DFT results

Task: estimate the r2SCAN+rVV10 result for a surface Zn atom (bonded to 3 O and F; 1.2 Å below the adsorbate-free surface's top heavy atom; one of 4 alike) beside reacted acetic acid (split into C2H3O2 (on Zn) and H (on F)) on fluorinated wurtzite ZnO(0001), with 5.6 bridging F per nm² (coverage 0.92 per nm²) (remark: the slab has an unscreened polarization field; other products may be lower).
Answer: shortest bond length Zn-O 1.96 Å, longest bond length Zn-O 1.98 Å and bond length Zn-F 1.96 Å